Simulation summary

formula & space group & system & method & remark & result \\
\hline
CoC6N6H3 & P-31m & - & PBEsol+DMFT & - & largest screened d-shell local moment in the paramagnetic phase 0.011 μ_B; maximum short-time (τ = 0) d-shell moment 1.258 μ_B \\
γ′-TaCo$_3$ & - & Ta-site Mg (MgTa), 1 in 8 & PBEsol+DMFT & - & largest screened d-shell local moment in the paramagnetic phase 0.287 μ_B; maximum short-time (τ = 0) d-shell moment 1.447 μ_B \\
Ni-Cu-Ag compound Ni$_4$Cu$_2$Ag & Amm2, No. 38 & - & PBEsol+DMFT & - & largest screened d-shell local moment in the paramagnetic phase 0.330 μ_B; maximum short-time (τ = 0) d-shell moment 1.020 μ_B; quasiparticle mass renormalization 2.312 \\
magnesium thallium cobalt fluoride MgTl$_2$CoF$_6$ & Fm$\bar{3}$m, No. 225 & Tl-site Hg (HgTl), 1 in 6 & PBEsol+DMFT & - & largest screened d-shell local moment in the paramagnetic phase 2.937 μ_B; maximum short-time (τ = 0) d-shell moment 2.947 μ_B \\
Pt-Ni-Cu compound PtNiCu$_2$ & I4/mmm, No. 139 & Ni-site Co (CoNi), 1 in 8 & PBEsol+DMFT & - & largest screened d-shell local moment in the paramagnetic phase 1.677 μ_B; maximum short-time (τ = 0) d-shell moment 1.879 μ_B \\
V$_3$AsN & Cmcm, No. 63 & (110) surface plane, 5.9 Å film & PBEsol+DMFT & - & largest screened d-shell local moment in the paramagnetic phase 0.674 μ_B; maximum short-time (τ = 0) d-shell moment 2.039 μ_B; quasiparticle mass renormalization 1.494 \\
lanthanum ruthenium germanide LaRuGe$_3$ & I4mm, No. 107 & - & PBEsol+DMFT & - & largest screened d-shell local moment in the paramagnetic phase 0.062 μ_B; maximum short-time (τ = 0) d-shell moment 1.443 μ_B; quasiparticle mass renormalization 1.059 \\
V-Co-Ni compound VCo$_2$Ni & R$\bar{3}$m, No. 166 & - & PBEsol+DMFT & - & largest screened d-shell local moment in the paramagnetic phase 0.223 μ_B; maximum short-time (τ = 0) d-shell moment 1.863 μ_B; quasiparticle mass renormalization 1.526 \\
Sc-Fe-Pt compound ScFe$_2$Pt$_9$ & P4/mmm, No. 123 & neutral vacancy on the Pt sublattice (VPt) (site 1 of 4), 24-atom cell & PBEsol+DMFT & not the ground state & largest screened d-shell local moment in the paramagnetic phase 2.878 μ_B; maximum short-time (τ = 0) d-shell moment 3.016 μ_B \\
titanium indium nitride Ti$_3$InN & Cmmm, No. 65 & N-site As (AsN), 1 in 6 & PBEsol+DMFT & - & largest screened d-shell local moment in the paramagnetic phase 0.201 μ_B; maximum short-time (τ = 0) d-shell moment 1.632 μ_B \\
Mn-Ga compound Mn$_2$Ga$_5$ & P4/mbm, No. 127 & (100) surface plane, 4.3 Å film & PBEsol+DMFT & - & largest screened d-shell local moment in the paramagnetic phase 3.395 μ_B; maximum short-time (τ = 0) d-shell moment 3.572 μ_B \\
Ba3Fe2ZnO9 & P-3m1 & - & PBEsol+DMFT & - & largest screened d-shell local moment in the paramagnetic phase 2.998 μ_B; maximum short-time (τ = 0) d-shell moment 3.255 μ_B \\
K2AuMnBr6 & P-1 & Cs substituting for K, 1 in 6 & PBEsol+DMFT & - & largest screened d-shell local moment in the paramagnetic phase 4.263 μ_B; maximum short-time (τ = 0) d-shell moment 4.347 μ_B \\
lanthanum nickel tin phosphide LaNi$_2$SnP & P4/nmm, No. 129 & (100) surface plane, 6.4 Å film & PBEsol+DMFT & - & largest screened d-shell local moment in the paramagnetic phase 0.072 μ_B; maximum short-time (τ = 0) d-shell moment 1.004 μ_B; quasiparticle mass renormalization 1.205 \\
TaTe4 & Cccm & Cr substituting for Ta, 1 in 8 & PBEsol+DMFT & - & largest screened d-shell local moment in the paramagnetic phase 0.899 μ_B; maximum short-time (τ = 0) d-shell moment 2.179 μ_B \\
erbium manganese silicide ErMn$_2$Si$_2$ & I4/mmm, No. 139 & (100) surface plane, 5.7 Å film & PBEsol+DMFT & - & largest screened d-shell local moment in the paramagnetic phase 2.796 μ_B; maximum short-time (τ = 0) d-shell moment 3.108 μ_B \\